Calculated properties

## Ba2Ag2HfSe5 [C2/m]
r2SCAN+rVV10 results
incompressibility: 58 GPa